1. pristine (110) facet of InP, reaction Te(C2H5)2(g) → TeC2H5* + C2H5* (dissociative adsorption; TeC2H5 goes to the In atom and C2H5 to the P atom) at two bonded surface atoms (bare In and bare P), simulation box cross-sectional area: 1.47 nm2: r2SCAN+rVV10 d_Te–In (newly formed bond, final state) 2.76 Å, d_C–P (newly formed bond, final state) 1.87 Å